Simulation summary

r²SCAN+D3(BJ)-ATM gives La3CuSiS7 (space group P6_3, #173) (remark: doubtful: it includes the strain energy of another functional's geometry) an energy of formation of -1.99 eV/atom. HSE06 predicts that an In2AlP3(010) slab (space group Cmc2_1, #36) (d_slab = 10.5 Å) has a calculated band gap of 1.91 eV. PBEsol predicts that the point defect Fe_{Pt}^{0} in FeRh2Pt (space group P4/mmm, #123) (periodic cell with 32 atoms) has a density of states within about 0.4 eV of the Fermi level of 1.044 states/eV per atom, a spin polarisation near the Fermi level of 7.84 %, a net spin moment of the cell of 33.16 μB and a largest spin moment on one atom of 3.125 μB. PBEsol predicts that a slab cut parallel to the (001) plane of Fe2Pd8Au (with a thickness of about 12 Å, orientation given in the ordered crystal's own axes) has a net moment of 0.82 μB/atom. r²SCAN+D3(BJ)-ATM predicts that V5Al (space group Cmmm, #65) has a density of states within about 0.2 eV of the Fermi level of 0.887 states/eV per atom. HSE06 gives a 2D sheet of NiO2 an electron affinity of 6.65 eV. HSE06 gives the (110) surface of Ni4Cu (space group I4/m) (11.7 Å film) (remark: doubtful) a work function of 3.97 eV. r2SCAN predicts that a 2D sheet of Sn3S4Se2 (remark: doubtful) has an ionization energy of 6.66 eV. vdW-DF2 predicts that the point defect Ga_{Zn} (site 2 of 4) in HgZn2SSe2 (space group Pm, #6) (1 of 8 replaced) has a calculated gap between filled and empty levels of 0.000 eV. LDA gives Ti3Cu2Ga (space group P4/mmm, #123) (remark: doubtful: it includes the strain energy of another functional's geometry) an energy of formation of -0.24 eV/atom. PET-OMAD-S (machine-learned potential) gives Sc2AgGa (space group P4/mmm) a shear modulus (Hill average) of 33.63 GPa, a Young's modulus (Hill average) of 88.77 GPa, an elastic constant C11 of 104.1 GPa, an elastic constant C12 of 66.37 GPa, an elastic constant C13 of 74.60 GPa and an elastic constant C33 of 99.91 GPa. LDA gives a Mn2IrAl(110) slab (space group F-43m, #216) (d_slab = 8.3 Å) (remark: doubtful: it includes the strain energy of another functional's geometry) a surface energy of 2.46 J/m2. HSE06 gives MgSnPAs (space group Cc, #9) a calculated smallest direct gap of 1.693 eV. optB88-vdW gives a Ti2WRu(110) slab (space group P4/mmm, #123) (d_slab = 8.7 Å) a calculated band gap of 0.00 eV. LAK gives a neutral Sn vacancy (next to 1 S and 5 Se) in a sheet of Sn3S2Se4 (27-atom cell) (remark: doubtful) an ionization energy of 5.69 eV. HSE06 gives an Y3As2Bi(10-10) slab (space group P-3m1, #164) (d_slab = 7.2 Å) a calculated band gap of 0.59 eV.